Calculations on the initial uptake of tricarbonyl(trimethylenemethane)ruthenium after the inhibitor (tert-butyl)(dimethylamino)dimethylsilane (100 Pa; a full layer wherever it stays) on adsorbate-free TiN(100) paired with non-crystalline SiO2 bearing 4.1 OH per square nanometre (precursor at 10 Pa) with transition-state theory on optB88-vdW//r²SCAN+rVV10 (no better than guessing on published processes) (remark: r2SCAN+rVV10 missed its lab check on sticking probabilities; first steps on ideal surfaces, not a film's selectivity; one patch of a glass that a learned potential made; the limits are for a further step that takes 1 s or no time; the reference surface relaxed to a lower form; the slab has a lower form; this approach missed its lab check on selectivity; uptake on SiO2 is rough) yield a lower-bound estimate of the decadic logarithm of the uptake-rate ratio of TiN(100) to SiO2 at 150 °C of 13.9, a lower-bound estimate of the decadic logarithm of the uptake-rate ratio of TiN(100) to SiO2 at 250 °C of 9.0, a lower-bound estimate of the decadic logarithm of the uptake-rate ratio of TiN(100) to SiO2 at 350 °C of 5.6, an upper bound on log10(r_TiN(100)/r_SiO2) at 150 °C of 20.3, an upper bound on log10(r_TiN(100)/r_SiO2) at 250 °C of 17.8 and an upper bound on log10(r_TiN(100)/r_SiO2) at 350 °C of 14.8.